Task: estimate the HISS result for interstitial C in monoclinic HfO2 [P21/c] (net spin 0 μB at charge +2 and 1 μB at charge +1) (remark: such values missed their lab check).
Answer: 0 K emission peak width (FWHM) for capture of a CBM electron by the +2 charge state 0.55 eV